Calculations on monoclinic Ga$_{6}$P$_{5}$Sb (space group #8) with DFT-HSE06 yield a ΔE$_{f}$ of -0.3 eV per atom.

Calculations on Cu2SnS3 (space group Fdd2) with DFT-PBEsol yield a ΔE$_{f}$ of -0.4 eV per atom. As measured, Cu2SnS3 (phase not stated) has a formation enthalpy of -263.79 kJ/mol (298 K, from measured reaction enthalpy plus reference data).